We ran RPA@r²SCAN on orthorhombic HfTa2C (#38) and found that its energy relative to the Cmmm order with 67% unlike pairs is 140.5 meV/atom.